Calculations on YSc5In3 (space group No. 193) with DFT-r2SCAN yield an average partial charge on yttrium by Bader partitioning of 1.20 e, an average partial charge on scandium by Bader partitioning of 1.23 e and an average partial charge on indium by Bader partitioning of -2.44 e.

With DFT-r2SCAN, we obtain for Sc2Ag4In3 (space group No. 164) an average partial charge on scandium by Bader partitioning of 1.51 e, an average partial charge on silver by Bader partitioning of -0.70 e and an average partial charge on indium by Bader partitioning of -0.08 e.